Computed values

formula & space group & system & functional & remark & result \\
\hline
the Rh adatom on Al-terminated CsCl-type RhAl(111) & - & ideal cut, lowest-energy termination & PBEsol & not checked against measurements; this ideal face wouldn't be stable in equilibrium & E$_f$,eff (300 °C, stoichiometric bulk reference) 0.32 eV \\
CaSi2 & R-3m & Ca-Si divacancy & PBEsol & the same calculation in r2SCAN missed its lab check on diffusion in compounds & effective E$_f$ of the defect in stoichiometric material at 300 °C 2.27 eV \\
zirconium vacancy on the aluminum/zirconium-terminated (100) face of L1_2-ordered Al$_3$Zr & - & ideal cut, lowest-energy termination & RPBE & not checked against measurements & E$_f$,eff (300 °C, stoichiometric bulk reference) 0.59 eV \\
Co vacancy on Si-terminated fluorite CoSi2(111) & - & ideal cut, lowest-energy termination & RPBE & not checked against measurements; this ideal face wouldn't be stable in equilibrium & E$_f$,eff (300 °C, stoichiometric bulk reference) 0.13 eV \\
pentatitanium trisilicide & P6$_3$/mcm, No. 193 & V$_{Si}$ & PBEsol & the same calculation in r2SCAN missed its lab check on diffusion in compounds & effective E$_f$ of the defect in stoichiometric material at 300 °C 2.16 eV \\
single Si vacancy at the mixed Pd/Si-terminated Pd$_2$Si(10$\bar{1}$0) surface (Fe$_2$P type) & - & ideal cut, lowest-energy termination & r2SCAN & not checked against measurements; the crystal distorts easily, so it may depend on the cell & E$_f$,eff (300 °C, stoichiometric bulk reference) 0.58 eV \\
the Ti adatom on Al-terminated D022 Al3Ti(110) & - & ideal cut, lowest-energy termination & PBEsol & not checked against measurements; its lowest form is Ti on Al's site plus Al adatom; uses lower magnetic states in which it wasn't relaxed & E$_f$,eff (300 °C, stoichiometric bulk reference) 1.45 eV \\
Al adatom on Al-terminated D513 Ni2Al3(0001) & - & ideal cut, lowest-energy termination & r2SCAN & not checked against measurements; uses lower magnetic states in which it wasn't relaxed; this ideal face wouldn't be stable in equilibrium & E$_f$,eff (300 °C, stoichiometric bulk reference) -0.09 eV \\
Al vacancy in the terminating Al layer of I4/mmm Al$_4$Ca(112) & - & ideal cut, lowest-energy termination & RPBE & not checked against measurements & E$_f$,eff (300 °C, stoichiometric bulk reference) 0.79 eV \\
vanadium trialuminide & I4/mmm, No. 139 & Al–V vacancy pair, D022 structure & PBEsol & the same calculation in r2SCAN missed its lab check on diffusion in compounds; uses lower magnetic states in which it wasn't relaxed & effective E$_f$ of the defect in stoichiometric material at 300 °C 2.87 eV \\
the Al adatom on Al-terminated C15 Al2Sc(111) & - & ideal cut, lowest-energy termination & RPBE & not checked against measurements & E$_f$,eff (300 °C, stoichiometric bulk reference) 0.80 eV \\
Si atom adsorbed on the Si termination of ThSi$_2$-type LaSi$_2$(112) & - & ideal cut, lowest-energy termination & r2SCAN & not checked against measurements; this ideal face wouldn't be stable in equilibrium & E$_f$,eff (300 °C, stoichiometric bulk reference) 0.13 eV \\
the Ru adatom on Ru/Si-terminated Pnma Ru2Si(100) & - & ideal cut, lowest-energy termination & RPBE & not checked against measurements; may include the magnetism of the slab's underside; uses lower magnetic states in which it wasn't relaxed; this ideal face wouldn't be stable in equilibrium & E$_f$,eff (300 °C, stoichiometric bulk reference) 0.53 eV \\
the Al vacancy on Al/Au-terminated fluorite AuAl2(110) & - & ideal cut & RPBE & not checked against measurements; this ideal face wouldn't be stable in equilibrium & E$_f$,eff (300 °C, stoichiometric bulk reference) 0.37 eV \\
Re-Al compound Re$_2$Al & I4/mmm, No. 139 & Re_Al–V_Al defect complex & PBEsol & the same calculation in r2SCAN missed its lab check on diffusion in compounds & effective E$_f$ of the defect in stoichiometric material at 300 °C 4.13 eV \\
silicon vacancy defect at the (010)-oriented surface of CrB-type YSi terminated by yttrium atoms & - & ideal cut, lowest-energy termination & r2SCAN & not checked against measurements; uses lower magnetic states in which it wasn't relaxed; this ideal face wouldn't be stable in equilibrium & E$_f$,eff (300 °C, stoichiometric bulk reference) 1.65 eV \\
Al adatom on Al/Y-terminated D019 Al3Y(10-10) & - & ideal cut, lowest-energy termination & r2SCAN & not checked against measurements & E$_f$,eff (300 °C, stoichiometric bulk reference) 0.19 eV \\
vacancy on the Al sublattice at the Al/Sc-terminated (111) facet of L1_2-type Al$_3$Sc & - & ideal cut & RPBE & not checked against measurements & E$_f$,eff (300 °C, stoichiometric bulk reference) 0.97 eV \\
the Ca adatom on Ca-terminated C15 Al2Ca(111) & - & top atoms shifted to the lowest form found in the cut's own cell & PBEsol & not checked against measurements; this form of the face wouldn't be stable in equilibrium & E$_f$,eff (300 °C, stoichiometric bulk reference) 1.17 eV \\
rhodium silicide (Rh$_2$Si) & Pnma, No. 62 & Rh$_{i}$ & r2SCAN & not checked against measurements & effective E$_f$ of the defect in stoichiometric material at 300 °C 4.14 eV \\
lutetium monosilicide & Cmcm, No. 63 & Lu_Si–V_Si defect complex & PBEsol & the same calculation in r2SCAN missed its lab check on diffusion in compounds & effective E$_f$ of the defect in stoichiometric material at 300 °C 5.31 eV \\
the Os vacancy on Al-terminated CsCl-type OsAl(111) & - & ideal cut, lowest-energy termination & RPBE & not checked against measurements; may depend on the cell's size; this ideal face wouldn't be stable in equilibrium; uses lower magnetic states in which it wasn't relaxed & E$_f$,eff (300 °C, stoichiometric bulk reference) -0.73 eV \\
silicon vacancy defect on the (211)-oriented surface of CuAl$_2$-type Ta$_2$Si terminated by Si atoms & - & ideal cut & PBEsol & not checked against measurements; its lowest form is Ta vacancy plus Ta on Si's site; another, rearranged cut of this plane is lower; this ideal face wouldn't be stable in equilibrium & E$_f$,eff (300 °C, stoichiometric bulk reference) 1.14 eV \\
Si atom adsorbed on the Si termination of MnP-type PdSi(011) & - & ideal cut, lowest-energy termination & PBEsol & not checked against measurements; this ideal face wouldn't be stable in equilibrium & E$_f$,eff (300 °C, stoichiometric bulk reference) 0.21 eV \\
platinum dialuminide & Fm$\bar{3}$m, No. 225 & V$_{Pt}$ & RPBE & the same calculation in r2SCAN missed its lab check on diffusion in compounds & effective E$_f$ of the defect in stoichiometric material at 300 °C 1.61 eV \\
adatom of aluminum on the D022 Al$_3$Ta(001) surface whose top layer is aluminum & - & ideal cut, lowest-energy termination & RPBE & not checked against measurements; this ideal face wouldn't be stable in equilibrium & E$_f$,eff (300 °C, stoichiometric bulk reference) -0.02 eV \\
La vacancy in the terminating La layer of C15-structured Al$_2$La(100) & - & ideal cut, lowest-energy termination & PBEsol & not checked against measurements; this ideal face wouldn't be stable in equilibrium & E$_f$,eff (300 °C, stoichiometric bulk reference) 0.09 eV \\
silicon vacancy defect on the (010)-oriented surface of CrB-type ZrSi terminated by Si atoms & - & ideal cut, lowest-energy termination & RPBE & not checked against measurements & E$_f$,eff (300 °C, stoichiometric bulk reference) 1.45 eV \\
Si atom adsorbed on the Si termination of MnP-type RhSi(011) & - & ideal cut, lowest-energy termination & RPBE & not checked against measurements & E$_f$,eff (300 °C, stoichiometric bulk reference) 0.45 eV \\
nickel monoaluminide & Pm$\bar{3}$m, No. 221 & Al$_{i}$ & r2SCAN & not checked against measurements; its lowest form is Al on Ni's site plus Ni interstitial & effective E$_f$ of the defect in stoichiometric material at 300 °C 5.63 eV; binding energy E$_b$ for Al on Ni's site and Ni interstitial (positive = bound) 0.60 eV \\
adsorbed platinum atom on the Pt-terminated surface of (101)-oriented I4/mmm Pt$_2$Si & - & ideal cut, lowest-energy termination & PBEsol & not checked against measurements; this ideal face wouldn't be stable in equilibrium & E$_f$,eff (300 °C, stoichiometric bulk reference) 1.51 eV \\
Ni vacancy on Ni/Si-terminated δ-Ni2Si(101) & - & ideal cut, lowest-energy termination & PBEsol & not checked against measurements & E$_f$,eff (300 °C, stoichiometric bulk reference) 0.38 eV \\